DFT results

Crystal; Symmetry; Theory; Net moment [μB/atom]
orthorhombic Ta₂Ca₂O₇; Cmcm; r2SCAN; 0.00
Na4TeO5; P-1; r2SCAN; 0.00
orthorhombic Te₂SeO₇; Pmn2₁; r2SCAN; 0.00
V4Mn3Os; Pmmm; r2SCAN; 0.08
orthorhombic CaSr₂F₆; Immm; r2SCAN; 0.00
CuSiO3; Pmma; r²SCAN+U+rVV10; 0.00
tetragonal Ag₂LaSi₂; I4/mmm; r2SCAN; 0.00
Cu2NiSiO5; C2/m; r²SCAN+U; 0.00